Calculated properties

r²SCAN run on SrTi2Sb2O (P4/mmm) finished: largest sphere-integrated spin magnetic moment = 0.47 μB
r2SCAN+rVV10 run on Ba2Sr2Sb2S (I4/mmm) finished: mean Ba Bader volume = 33.9 Å3, mean Sr Bader volume = 20.2 Å3, mean Sb Bader volume = 66.4 Å3, mean S Bader volume = 29.8 Å3